* Pd3Cu (P63/mmc), (0001) surface, 11.1 Å film: hybrid DFT (HSE06) (remark: doubtful: it includes the strain energy of another functional's geometry) surface energy 1.2 J/m²